DFT results

[HISS] baddeleyite-type hafnium oxide, native O interstitial (O_i), net spin 1 μB at charge -1 and 0 μB at charge -2 (remark: one charge is never the lowest (negative U); such values missed their lab check): Eem^vert (e⁻ capture, initial q = -1) = 1.91 eV, vertical optical transition energy for electron ionization at q = -2 = 5.68 eV